Crystal	Space group	System	Functional	Remark	Result	observed
InAs	Pmmn	-	PBE+D3(BJ)	doubtful	mean Fermi velocity ⟨vF⟩ 10.04 10⁵ m/s	-
InTlNSb	P3m1	-	DFT-LDA	doubtful	mean Fermi velocity ⟨vF⟩ 5.928 10⁵ m/s	-
TiW	Pmmn	-	DFT (PBE)	doubtful	mean Fermi velocity ⟨vF⟩ 3.045 10⁵ m/s	-
Al3Y	Fm-3m, no. 225	-	PW91	doubtful	mean Fermi velocity ⟨vF⟩ 7.381 10⁵ m/s	-
RhNiCuAl	P4mm	-	LAK	doubtful	mean Fermi velocity ⟨vF⟩ 3.253 10⁵ m/s	-
ClMn2P	P3m1, no. 156	-	DFT-LDA	-	mean Fermi velocity ⟨vF⟩ 1.586 10⁵ m/s; highest spin magnetic moment among all atomic sites 3.876 Bohr magnetons	-
In	Pm-3m, no. 221	-	DFT (PBEsol)	doubtful	mean Fermi velocity ⟨vF⟩ 13.70 10⁵ m/s	-
hcp La	P63/mmc, no. 194	-	DFT (PBE)	-	mean Fermi velocity ⟨vF⟩ 3.337 10⁵ m/s	-
AgCo2Ta	P4/mmm, no. 123	in the unit cell of TaRuCo2	DFT (PBE)	-	mean Fermi velocity ⟨vF⟩ 2.801 10⁵ m/s; highest spin magnetic moment among all atomic sites 0.000 Bohr magnetons	-
beta′-ZnAg	Pm-3m	-	LDA (VWN)	doubtful	mean Fermi velocity ⟨vF⟩ 14.19 10⁵ m/s	-
PdMg	P4/mmm	-	WC	doubtful	mean Fermi velocity ⟨vF⟩ 7.431 10⁵ m/s	-
TeZr	P-6m2, no. 187	+1.5% equibiaxial strain in (0001), other strain components zero	DFT-LDA	-	mean Fermi velocity ⟨vF⟩ 2.824 10⁵ m/s; elastic strain energy 6.828 meV per atom; average in-plane stress (σxx + σyy)/2 (tensile > 0) 3.035 GPa	-
B2 YZn	Pm-3m	-	optB88-vdW	-	mean Fermi velocity ⟨vF⟩ 2.881 10⁵ m/s	-
rock-salt EuO	-	+0.5% [111] uniaxial strain	DFT (PBE)	-	mean Fermi velocity ⟨vF⟩ 1.358 10⁵ m/s; highest spin magnetic moment among all atomic sites 6.573 Bohr magnetons; elastic strain energy 0.096 meV per atom; longitudinal stress in uniaxial tension (+) or compression (−) 0.706 GPa	unstrained EuO (rock salt, Fm-3m): ordered moment 6.9 μB (for Eu)
rock-salt AgF	Fm-3m	-	PBE+D4	-	mean Fermi velocity ⟨vF⟩ 2.043 10⁵ m/s	-
HgZrNSb	P3m1	-	DFT (PBE)	-	mean Fermi velocity ⟨vF⟩ 2.762 10⁵ m/s	-
AgCuIr	P3m1, no. 156	in the unit cell of CoAgCu	PW91	doubtful	mean Fermi velocity ⟨vF⟩ 4.177 10⁵ m/s	-
AgIn	R-3m, no. 166	-	DFT (PBE)	-	mean Fermi velocity ⟨vF⟩ 12.10 10⁵ m/s; total-energy difference E − E_P4mm -2.04 meV per atom	-
NbP2Ta	Pmm2, no. 25	+3.6% [001]/[010] shear strain	DFT (PBE)	doubtful	mean Fermi velocity ⟨vF⟩ 3.328 10⁵ m/s	-
Co2Th	P6/mmm, no. 191	-	r2SCAN meta-GGA	-	mean Fermi velocity ⟨vF⟩ 1.461 10⁵ m/s	-
L12 Fe3Ni	-	biaxially strained by -1.2% in the (111) plane	DFT (PBE)	doubtful	mean Fermi velocity ⟨vF⟩ 2.502 10⁵ m/s	-
CdPt3	Pm-3m, no. 221	-	DFT (PBE)	doubtful	mean Fermi velocity ⟨vF⟩ 3.843 10⁵ m/s	-
ZrSe2	Fm-3m	-	DFT (PBE)	-	mean Fermi velocity ⟨vF⟩ 3.248 10⁵ m/s; stiffness matrix element C11 152.8 GPa; stiffness matrix element C12 49.76 GPa; stiffness matrix element C44 -4.68 GPa	-
TiFe	Pm-3m	+3.6% biaxial strain in the (001) plane, other dimensions held	DFT (PBE)	-	mean Fermi velocity ⟨vF⟩ 3.908 10⁵ m/s; elastic strain energy 46.52 meV per atom; average in-plane stress (σxx + σyy)/2 (tensile > 0) 14.71 GPa	-
Heusler TiCo2Mn	Fm-3m	-	DFT (PBE)	doubtful	mean Fermi velocity ⟨vF⟩ 2.852 10⁵ m/s	-
GaInNSb	R3m, no. 160	+2% equibiaxial strain in (0001), other strain components zero	r2SCAN+D3(BJ)	doubtful	mean Fermi velocity ⟨vF⟩ 5.396 10⁵ m/s	-
BaSn	Cmcm, no. 63	-	DFT (PBEsol)	doubtful	mean Fermi velocity ⟨vF⟩ 3.108 10⁵ m/s	-
AlCdZn	P4mm, no. 99	-	DFT (PBEsol)	doubtful	mean Fermi velocity ⟨vF⟩ 10.46 10⁵ m/s	-
AlTa	Cmmm, no. 65	-	rev-vdW-DF2	doubtful	mean Fermi velocity ⟨vF⟩ 5.658 10⁵ m/s	-
N2TaTi	P4/mmm, no. 123	-	DFT (PBE)	doubtful	mean Fermi velocity ⟨vF⟩ 7.785 10⁵ m/s	-
HfN	P63/mmc, no. 194	+3.6% strain along the [0001] axis, no transverse cell relaxation	revPBE	doubtful	mean Fermi velocity ⟨vF⟩ 4.928 10⁵ m/s	-
CdS2Sn	P4/mmm, no. 123	in the unit cell of SnGeS2	r2SCAN meta-GGA	doubtful	mean Fermi velocity ⟨vF⟩ 6.919 10⁵ m/s	-